First-principles data

ScV2B6 (P6/mmm) | r2SCAN | shear modulus 241.9 GPa | Young's modulus 551 GPa
NaCaFe₄P₄ (P4/mmm), spin-paired calculation | r²SCAN+rVV10 | density 4.93 g/cm³ | cohesive energy 4.29 eV/atom | states at Fermi level 0.51 per eV per atom
alpha-PbO (P4/nmm) | a fit to the RPA's screening (on r²SCAN's bands) | inverse range of the screening 1.26 Å⁻¹
K₂CdSiS₄ (Pmmn) | HSE06 | volume 31 Å³ per atom